marcasite-type RuN2, (110) surface, N termination above N and, on the other side, N termination above 2 Ru | r2SCAN | average surface energy 1.38 J/m^2 | isotropic part of the mean tensile surface stress -1.0 N/m
YbB6 (space group Pm-3m), (110) surface, ending in YbB2 over 2 B and, on the other side, ending in 2 B over 2 B | r2SCAN | average surface energy 2.54 J/m^2 | isotropic part of the mean tensile surface stress 1.1 N/m
Cr5Si3B (space group No. 193), (0001) surface, Cr (out of Cr2B) termination above Cr3Si3 and, on the other side, CrB (out of Cr2B) termination above Cr3Si3 | r2SCAN | average surface energy 2.25 J/m^2 | isotropic part of the mean tensile surface stress -0.1 N/m
CaNi12B6 (space group No. 166), (10-11) surface, Ca termination above 2 Ni and, on the other side, 2 Ni termination above Ni | r2SCAN | average surface energy 2.18 J/m^2 | isotropic part of the mean tensile surface stress 2.0 N/m
Ni7Ge4 (space group No. 44), (103) surface, Ge termination above Ni7Ge3 and, on the other side, Ni7Ge3 termination above Ge | r2SCAN | average surface energy 1.45 J/m^2 | isotropic part of the mean tensile surface stress 3.2 N/m
Ti3MoN4 (space group No. 221), (310) surface, Ti2N2 termination above TiMoN2 and, on the other side, TiMoN2 termination above Ti2N2 | r2SCAN | average surface energy 1.70 J/m^2 | isotropic part of the mean tensile surface stress 2.2 N/m
Cr2AlC (space group No. 160), (10-11) surface, Cr termination above C and, on the other side, Cr termination above Al | r2SCAN | average surface energy 2.42 J/m^2 | isotropic part of the mean tensile surface stress 0.5 N/m
Pd5TlAs (space group P4/mmm), (101) surface, ending in Pd over Pd and Pd and, on the other side, ending in Pd over Pd and TlAs | r2SCAN | average surface energy 1.27 J/m^2 | isotropic part of the mean tensile surface stress 0.7 N/m
Ni19Ge12 (space group No. 5), (001) surface, NiGe3 termination above 3 Ni and, on the other side, 3 Ni termination above Ni2Ge3, 3 Ni, Ni2Ge3, 3 Ni and Ni2Ge3 | r2SCAN | average surface energy 1.73 J/m^2 | isotropic part of the mean tensile surface stress 0.8 N/m
PdPtAgZn (space group P4mm), (101) surface, ending in half a plane of Pd over Ag and, on the other side, ending in half a plane of Pd over Zn | r2SCAN | average surface energy 1.55 J/m^2 | isotropic part of the mean tensile surface stress 1.4 N/m
Cu2ScO4 (space group No. 88), (101) surface, O termination above ScO and, on the other side, O termination above O and 3 Cu | r2SCAN | average surface energy 1.46 J/m^2 | filled surface-state level above Ev 0.16 eV | isotropic part of the mean tensile surface stress 1.4 N/m
ErCuGe (space group No. 186), (10-12) surface, half a layer of Cu termination above Ge and 2 Er and, on the other side, half a layer of Cu termination above Ge | r2SCAN | average surface energy 1.47 J/m^2 | isotropic part of the mean tensile surface stress 0.7 N/m
ZnGeAsP (space group No. 160), (01-12) surface, AsP termination above Ge and, on the other side, Zn termination above Ge | r2SCAN | average surface energy 0.85 J/m^2 | isotropic part of the mean tensile surface stress 0.5 N/m
BaMgIn11 (space group C2/m), (021) surface, ending in half a plane of In over In and MgIn3 and, on the other side, ending in half a plane of In over BaIn4 | r2SCAN | average surface energy 0.40 J/m^2 | isotropic part of the mean tensile surface stress 0.9 N/m
YScAu6 (space group No. 25), (001) surface, 2 Au termination above Au and, on the other side, 2 Au termination above YAu | r2SCAN | average surface energy 1.05 J/m^2 | isotropic part of the mean tensile surface stress 1.9 N/m
Mg3NiO4 (space group Pm-3m), (310) surface, ending in half a plane of Mg2O2 over MgO (out of MgNiO2) and Mg2O2 and, on the other side, ending in NiO (out of MgNiO2) over half a plane of Mg2O2 and MgNiO2 | r²SCAN+U | average surface energy 1.67 J/m^2 | filled surface-state level above Ev 0.45 eV | onset of empty surface states below the bulk CB edge 0.76 eV | isotropic part of the mean tensile surface stress 2.2 N/m